Task: estimate the DFT-HSE06 result for a Si substitutional on Zr in monoclinic zirconium(IV) oxide (charge +1, spin 1/2, about C1 symmetry, nucleus: Si with 4 O at 1.62 to 1.70 Å, part of the defect, 3.35 Å from the atom with the most spin).
Answer: atomic spin population (Voronoi partitioning) -0.001 electrons

Task: estimate the rev-vdW-DF2 result for the band of the Si-Si stretch of SiH3 bonded to Si (mixed with the motion of the slab's own bonds; one mode per cell) at the reacting site after the step SiH4(g) → SiH3* + H* (at the two atoms of one dimer (bare Si and bare Si)) on clean Si0.75Ge0.25(001)-2×1 (in-plane cell area of 2.4 nm²) (remark: the product may have lower forms).
Answer: harmonic wavenumber 450 1/cm

Task: estimate the r²SCAN + T-matrix and Boltzmann transport result for a Ba substitutional on Al in corundum (aluminum(III) oxide) (1E20 defects/cm3 of charge -1, Ba relaxes away from the ideal site, no phonon scattering by carriers, direction-averaged) (remark: this method missed its lab check on dopants that give free carriers).
Answer: LTC at 300 K with the defect modelled solely by its mass difference ΔM 29.3 W/mK

Task: estimate the r²SCAN+rVV10 result for cluster of 2 Co atoms on Cu(111) (most stable structure located, not reacted with the substrate) (remark: this method missed its lab check; the reference is hcp Co, though this method puts fcc lower).
Answer: formation energy per atom relative to the bulk metal 1.57 eV

Task: estimate the a mean-field microkinetic model on r²SCAN+rVV10//rev-vdW-DF2 (worse than guessing on published processes) result for thermal ALD of Rh on Rh(111) from [RhCl(CO)2]2, then AlH3(N(CH3)3) (doses: 10 Pa for 2 s then 100 Pa for 10 s, with 5 s purges) (remark: this model missed its lab check; the model has no sink for the precursor's carbon, so any that stays limits growth; some by-products' volatility is assumed; saturation is unsure, as dense layers rebuild the surface; the slab's lower magnetic state isn't used; unlimited, CVD-like growth from an endless supply of gas, off the film's composition, with solid C favoured; the co-reactant alone keeps depositing its own metal).
Answer: net areal density of Rh atoms added per cycle at 400 °C 88 atoms/nm²

Task: estimate the DFT-r2SCAN result for a self-supporting film (orientation (10-10), thickness 0.71 nm) of Os (osmium) in No. 194 (6 atomic layers, Os termination top and bottom, bulk-truncated d12 = 0.79 Å) (remark: magnetic here, unlike the bulk, perhaps spuriously).
Answer: optimized spacing between layers 1 and 2, counted from the top surface 0.635 Å, optimized spacing between layers 2 and 3, counted from the top surface 1.632 Å and optimized spacing between layers 3 and 4, counted from the top surface 0.723 Å

Q: What does optB88-vdW//rev-vdW-DF2 give for AlClI on Al/Ni-terminated NiAl(110) (remark: the same calculation in rev-vdW-DF2 missed its lab check; some starts fell apart, so it may be short-lived)?
A: The E_form using solid Al and HCl, HI and H2 gases as references is -3.60 eV.

Q: What does r²SCAN with semicore states give for an O atom (bonded to 2 Ga and 1 Zn at 1.82 to 2.00 Å) in amorphous In-Ga-Zn-O (In:Ga:Zn = 1:4:1) (pristine structure from quench run 1) (remark: such values missed their lab check; a learned potential made the glass)?
A: The C_Q(¹⁷O) is 5.09 MHz.

Task: estimate the scalar-relativistic r²SCAN result for an isolated system of one neutral chlorine atom and one neutral iron atom (energetically most favorable electronic state identified).
Answer: energy separation of the two lowest-lying electronic configurations found at an internuclear distance of 0.7 Å 0.87 eV, energy separation of the two lowest-lying electronic configurations found at an internuclear distance of 0.9 Å 0.82 eV, energy separation of the two lowest-lying electronic configurations found at an internuclear distance of 1 Å 0.86 eV, energy separation of the two lowest-lying electronic configurations found at an internuclear distance of 1.1 Å 0.26 eV, energy separation of the two lowest-lying electronic configurations found at an internuclear distance of 1.4 Å 1 eV and energy separation of the two lowest-lying electronic configurations found at an internuclear distance of 1.5 Å 0.80 eV

Q: What does r²SCAN ΔSCF on r²SCAN+rVV10 geometries give for a surface O atom (bonded to H and 2 La, and to Hf of the adsorbate; level with the adsorbate-free surface's top heavy atom) beside the adsorbed product of the step O-H* + O-Hf(NMe2)3* → (O)2Hf(NMe2)2* + HNMe2 (earlier: Hf(NMe2)4 binds at O-H and loses NMe2 as HNMe2) on hydroxyl-covered hexagonal La2O3(0001) bearing 10.0 OH groups per square nanometer (adsorbed at an areal density of 0.83/nm²) (remark: its lab check passed, but had no case like this; one of several forms of this termination; the surface is metastable, as it has a lower form; the substrate's O line converged slowly; the product may have lower forms)?
A: The ΔBE_initial(O 1s) vs. substrate peak is 1.45 eV.

Q: What does PBEsol ΔSCF on r²SCAN+rVV10 geometries give for a surface Ge atom (bonded to F and 5 O; 1.7 Å below the surface's top heavy atom; one of 6 alike) of F-terminated rutile GeO2(110) (terminal F: 5.6 nm⁻², bridging F: 5.6 nm⁻²) (remark: its lab check passed, but had no case like this; a 3p hole stands in for the 3d one)?
A: The EB(Ge 3d5/2) (E_vac = 0, calibrated to one experimental line) is 39.33 eV and the Ge 3d5/2 binding energy shift relative to the substrate peak is -0.11 eV.

Q: What does r²SCAN-D4//ωB97X-D3(BJ) give for the gas-phase ion-pair formation e⁻ + NbCl5(PH3) → NbCl5⁻ + PH3⁺ + e⁻ (remark: not checked against measurements)?
A: The thermochemical threshold at 0 K is 7.24 eV.

Task: estimate the r²SCAN ΔSCF result for the complex formed by a F substitutional on O and a Ge substitutional on Si in alpha-quartz silicon(IV) oxide in No. 154 (charge -1, atom: Ge with 3 O at 1.79 to 1.81 Å and 1 Si at 2.50 Å, part of the defect) (remark: such values missed their lab check).
Answer: Ge 2p core-level binding energy shift relative to substitutional Ge on the Si site in charge state 0 -2.29 eV, Ge 2p BE shift due to initial-state effects, relative to the Ge-on-Si defect at q = 0 -1.92 eV and Ge 2p XPS shift due to final-state effects (referenced to germanium substituting for silicon in the 0 charge state) -0.37 eV

Q: What does CCSD(T)//PBE0-D3(BJ) give for the gas-phase reaction CFCOH → CHF + CO (remark: not checked against measurements)?
A: The ΔHr(T = 298 K) is 36.2 kJ/mol.

Q: What does r²SCAN+rVV10 give for polar o-HfO2 with 3.12% of the cations replaced by Mg and 1.56% of the O sites left vacant as compensation (Hf31MgO63 SQS (one configuration), (001) film, in-plane strain 0% biaxial, single domain, long axis labelled 1, polarization axis labelled 3 with its sense taken from the fluorite parent) (remark: not checked against measurements)?
A: The second-order elastic constant C11 is 393 GPa, the second-order elastic constant C22 is 404 GPa, the second-order elastic constant C33 is 403 GPa, the second-order elastic constant C23 is 132 GPa, the second-order elastic constant C13 is 117 GPa and the second-order elastic constant C12 is 151 GPa.

Q: What does harmonic transition-state theory on RPBE//rev-vdW-DF2 give for the H-transfer step from adsorbed CHCCH to the Mo(321) surface, CHCCH* → CHCC* + H*?
A: The log10 of the forward rate constant in s⁻¹ at 200 °C is 7.5, the log10 of the forward rate constant in s⁻¹ at 300 °C is 8.5, the log10 of the forward rate constant in s⁻¹ at 400 °C is 9.3 and the log10 kb (s⁻¹ per site, unit coverages) at 300 °C is 2.9.

Task: estimate the DFT-r2SCAN result for a Si dangling bond (backed by three Si) with added F near the interface of nitrided SiO2 on Si(001) (1.4 angstroms inside the silicon from interface 1) (remark: one site in one model; the site was built around H, so may be tight; a lower structure may be missing; not checked against measurements).
Answer: energy gained on binding F from an interstitial site 8.7 Å deep in the Si (positive if bound), with EF at the Si valence-band maximum 2.64 eV, binding energy relative to interstitial F at a depth of 8.7 Å in the Si (positive if bound) with the Fermi level at Si midgap 3.02 eV and energy cost of moving the bound F to an interstitial site 8.7 Å into the Si when the Fermi level lies at the Si conduction band minimum (CBM) 2.84 eV

Task: estimate the LAK on r²SCAN geometries result for an In atom (with a share of the trapped electrons; neighbours O at 2.11 and 2.18 Å; nearest metal In at 2.83 Å; 1.76 Å from the defect) at an O vacancy holding one H (charge -1; as H on metal; the missing O was bonded to 2 In and 1 Ga; nearest metals In at 1.8 Å, In at 2.1 Å, Ga at 2.1 Å, In at 3.7 Å and Ga at 3.7 Å) in amorphous indium-gallium oxide (1:1 In:Ga) (remark: such values missed their lab check, which had only other elements; a learned potential made the glass; metals trap two of the electrons, and in HSE06 such forms are almost never as stable as charge +1).
Answer: quadrupole coupling constant C_Q of ¹¹⁵In -508 MHz and EFG tensor asymmetry 0.84

Q: What does CCSD(T)//ωB97X-D3(BJ) give for the gas-phase reaction e + GaCl(AsH3) → AsH3⁺ + GaCl + 2e (remark: not checked against measurements)?
A: The thermochemical threshold at 0 K is 9.77 eV.

Q: What does r²SCAN+rVV10 give for a free-standing (101) film of 8 cation layers cut from polar orthorhombic (Pca21) HfO2 (polar axis c, with 1 HF taken up on each face per 36 Å² cell) (remark: not checked against measurements; includes the effect of the field from its faces' net charge)?
A: The excess stress per surface in the direction of the 5.01 Å cell edge (positive values tensile) is -2.98 N/m, the excess stress per surface transverse to the 5.01 Å cell edge (positive values tensile) is 1.65 N/m and the absolute excess shear stress per surface along the 5.01 Å lattice vector is 0.55 N/m.

Task: estimate the DFT-r2SCAN result for one N atom replacing one O atom in amorphous In-Zn oxide (In:Zn atomic ratio 2:1) (3-fold O site, pre-defect bonds to In of 2.05/2.11/2.13 Å) (remark: a learned potential made the glass; not checked against measurements, and a related check on crystals missed; a single hole may be bound too weakly; one site in one model).
Answer: donor level (0/1+) below Ec 0.45 eV, acceptor level (1−/0) below Ec 0.08 eV, donor level (0/1+) above Ev 0.50 eV and acceptor level (1−/0) above Ev 0.86 eV

Task: estimate the scalar-relativistic CCSD(T) result for an isolated pair of neutral N and K atoms (lowest electronic state found, head-on collision, by centre-of-mass energy) (remark: not checked against measurements).
Answer: distance of closest approach at 1 eV 1.798 Å, distance of closest approach at 3 eV 1.555 Å, distance of closest approach at 10 eV 1.197 Å, distance of closest approach at 30 eV 0.963 Å, distance of closest approach at 100 eV 0.743 Å and distance of closest approach at 300 eV 0.542 Å

Q: What does PBEsol on HSE06 geometries give for an O vacancy (charge 0; 5.1 Å into the amorphous Al2O3 from the interface; nearest its centre are Al at 1.5 Å, Al at 2.0 Å and Al at 2.1 Å) in a stack of amorphous Al2O3 on amorphous InGaZnO4 (remark: atoms' shifts narrowly missed their lab check; one small model of the interface)?
A: The initial-state Al 2p binding energy shift due to the defect, for a single atom 1.5 Å from the defect centre is -0.06 eV, the initial-state Al 2p binding energy shift due to the defect, for a single atom 2.0 Å from the defect centre is 0.22 eV, the initial-state contribution to the defect-induced Al 2p binding-energy shift ΔEB of an individual atom 2.1 Å from the defect center (algebraically lower of 2 distinct shifts at that distance) is 0.06 eV, the defect-induced initial-state Al 2p binding-energy shift for one atom 2.1 Å from the defect center (higher-valued of 2 site types at that distance) is 0.17 eV, the initial-state O 1s binding energy shift due to the defect, for a single atom 2.4 Å from the defect centre is 0.39 eV and the initial-state O 1s binding energy shift due to the defect, for a single atom 2.5 Å from the defect centre is 0.39 eV.

Task: estimate the DFT-HSE06 result for Ca-doped wurtzite AlN with 12.5% cation substitution and compensating N vacancies on 4.17% of N sites (zero pressure, one Al42Ca6N46 SQS) (remark: the same calculation in r2SCAN+rVV10 missed its lab check).
Answer: electromechanical coupling coefficient k_t² 9.4 %